DFT results

- AgRb2Br3 [Pnma, orthorhombic], Pt_Ag, site fraction 1/8: HSE (remark: doubtful: it includes the strain energy of another functional's geometry) ΔE_sub 2.31 eV
- CdAg2SiSe2Te2 [Fmm2, orthorhombic], As_Te, site fraction 1/8: PET-OMAD-S (machine-learned potential) ΔE_sub 0.59 eV
- SnCs2Cl2At2 [I4/mmm, tetragonal], Bi_Sn, site fraction 1/5: GGA-PBEsol (remark: doubtful) ΔE_sub 1.28 eV
- ordered Mg0.4Cd0.6S [R-3m, rhombohedral], In_Cd (site 2 of 2), site fraction 1/9: PET-MAD-S 1.6 (machine-learned potential) ΔE_sub -0.05 eV
- Ta5Si3 [Fmmm, orthorhombic], Pd_Si (9-fold site), site fraction 1/12: optB86b-vdW (remark: doubtful: it includes the strain energy of another functional's geometry) ΔE_sub 1.40 eV
- Mo8V3 [C2/m, monoclinic], Nb_V (site 2 of 2), site fraction 1/9: r²SCAN ΔE_sub 0.19 eV
- ceria (CeO2) [Fm-3m, cubic], H_O, site fraction 1/32: MACE-MPA-0 (machine-learned potential) ΔE_sub 2.80 eV
- CuLaO3 [Imma, orthorhombic], Zn_Cu, site fraction 1/8: r²SCAN ΔE_sub -1.17 eV
- Ir2Sc3Mg [P4/mmm, tetragonal], Ca_Mg, site fraction 1/4: r²SCAN ΔE_sub 0.73 eV
- perovskite ZrLaNO2, S_N, site fraction 1/8: GGA-PBEsol ΔE_sub 0.63 eV
- Ir4Ba3Ge4 [I-42m, tetragonal], Ru_Ir, site fraction 1/12: r²SCAN ΔE_sub 0.55 eV
- ilmenite-type ZnGeO3 [R-3], Cu substituting for Ge, 1 in 8: DFT-LDA (remark: doubtful: it includes the strain energy of another functional's geometry) ΔE_sub 5.05 eV
- D019 Ir3W, Pt_W, site fraction 1/6: DFT-LDA (remark: doubtful: it includes the strain energy of another functional's geometry) ΔE_sub 2.06 eV
- Zr6AlTe2 [P31m], Se substituting for Te, 1 in 6: r²SCAN+SOC ΔE_sub -0.49 eV
- PtZrSi2 [Cmcm, orthorhombic], Ga_Si (3-fold site), site fraction 1/36: DFT-LDA (remark: doubtful: it includes the strain energy of another functional's geometry) ΔE_sub 0.54 eV
- Ta3Sn [Pm-3n], Ir substituting for Sn, 1 in 8: r²SCAN ΔE_sub -1.19 eV
- Ca6YSe8 [I4/mmm], Ta substituting for Ca, 1 in 12: r²SCAN+SOC (remark: doubtful: it includes the strain energy of another functional's geometry) ΔE_sub 2.26 eV
- Au [Fm-3m, cubic], Nb_Au, site fraction 1/27: rev-vdW-DF2 (remark: doubtful: it includes the strain energy of another functional's geometry) ΔE_sub 0.39 eV
- AlB2-type ScB2 [P6/mmm, hexagonal], W_Sc, site fraction 1/8: GGA-PBEsol ΔE_sub 0.03 eV
- NbTaCAs [P-6m2, hexagonal], Si_As (next to 6 Nb), site fraction 1/8: HSE ΔE_sub 0.51 eV
- GaAl5As5Sb [P3m1], P substituting for Sb, 1 in 4: PET-MAD-S 1.6 (machine-learned potential) ΔE_sub -1.05 eV
- Al9Ag2Ca3 [C2/m, monoclinic], Ge_Al (8-fold site), site fraction 1/18: r²SCAN+SOC (remark: doubtful: it includes the strain energy of another functional's geometry) ΔE_sub 0.26 eV
- Zn2RbBO3Br2 [R32, rhombohedral], S_Br, site fraction 1/8: r²SCAN ΔE_sub 2.87 eV
- CrW3B4 [P1, triclinic], Ga_B (site 4 of 4), site fraction 1/16: PET-MAD-S 1.6 (machine-learned potential) ΔE_sub 2.59 eV